Calculated properties

Formula & Space group & observed & Method & Result \\
\hline
USbSe & P4/nmm, no. 129 & - & r2SCAN+rVV10 & ⟨V_Bader⟩(U) 21.9 Å³; ⟨V_Bader⟩(Sb) 27.2 Å³; ⟨V_Bader⟩(Se) 28.7 Å³ \\
Sc4CoRh2Zn & R-3m, no. 166 & - & DFT (r2SCAN) & mean Bader charge on scandium atoms 1.51 e; mean Bader charge on cobalt atoms -1.15 e; mean Bader charge on rhodium atoms -2.01 e; mean Bader charge on zinc atoms -0.88 e \\
LaMg4Al2 & Cmmm, no. 65 & - & DFT (r2SCAN) & R(450 nm) 68 %; R(550 nm) 65 %; R(633 nm) 69 %; R(650 nm) 70 % \\
Hf2Pd3Hg & P4mm, no. 99 & - & DFT (r2SCAN) & Hf 5d PDOS at EF (states/eV/Hf atom) 0.57; Pd 4d PDOS at EF (states/eV/Pd atom) 0.10; Hg 5d PDOS at EF (states/eV/Hg atom) 0.018 \\
Ba7Nb3O15 & P1, no. 1 & - & DFT (r2SCAN) & shear modulus 28.3 GPa; modulus of elasticity in tension 75.6 GPa; Poisson's ratio (μ) 0.34; crystallographic density Dx 5.89 g/cm³; modulus of hydrostatic compression 76.8 GPa; universal anisotropic index 0.67 \\
Mn2VGa & P4/mmm, no. 123 & Mn2VGa (L21, Fm-3m): saturation moment per atom = 0.47 μB (at 4.2 or 5 K) & r2SCAN + spin-orbit coupling & MAE density 0.59 MJ/m³; E_MCA 0.069 meV per magnetic atom; anisotropy field 1.6 T; magnetic hardness parameter √(K/(μ₀M_s²)) 0.94; theoretical maximum energy product 168 kJ/m³; spin-only saturation magnetization μ₀M_s 0.92 T \\
SrTcF6 & R-3, no. 148 & - & DFT (r2SCAN) & valence band effective density of states Nv at room temperature 2.6e+21 cm⁻³; E(VB) − E(VB−1) in the spin channel of the valence-band maximum 0.00 eV; absolute energy difference between the majority- and minority-spin VBMs 2.46 eV \\
ordered Zr2Te2.5Se0.5 & C2/m, no. 12 & - & r2SCAN+rVV10 & closest Zr–Se contact distance 2.63 angstrom; closest Zr–Te contact distance 2.88 angstrom \\
BaAu2Bi2 & P2_1/m, no. 11 & - & r2SCAN+rVV10 & Ba 5d PDOS at EF (states/eV/Ba atom) 0.27; Au 5d PDOS at EF (states/eV/Au atom) 0.10; Bi 6s PDOS at EF (states/eV/Bi atom) 0.021; Bi 6p PDOS at EF (states/eV/Bi atom) 0.48 \\
C4H6Cl4N2Zr & P2_1/c, no. 14 & - & r2SCAN+rVV10 & ΔEf -0.69 eV atom⁻¹ \\
CaGe3Br8 & R-3m, no. 166 & - & r2SCAN+rVV10 & V/N 30.0 Å³ per atom \\
Au2Al2Se3S & C2, no. 5 & - & DFT (r2SCAN) & ΔEf -0.63 eV atom⁻¹ \\